{"compound": "HfMoN2", "space_group": "P-6m2", "system": "temperature: 300", "method": "Boltzmann equation in r2SCAN", "mean relative phonon linewidth at 300 K (BTE, r2SCAN) [%]": 0.36, "proportion of κL due to wave-like phonon tunnelling at 300 K (Boltzmann equation, r2SCAN) [%]": 0.06}